DFT results

When tetragonal RhPd3 [I4/mmm, no. 139] is calculated with DFT-LDA, the DOS near EF (about ±0.2 eV) is 2.169 states/eV per atom, the average band velocity magnitude at EF is 2.439 10⁵ m/s and the largest local magnetic moment (spin contribution) is 0.000 μ_B.
We ran SevenNet-l3i5 (machine-learned potential) on Cu3SbS4 [P-43m] and found that its speed of sound (longitudinal, polycrystalline) is 4.434 km s⁻¹, its polycrystalline shear wave velocity is 1.937 km s⁻¹ and its ΘD (elastic) is 240.4 K.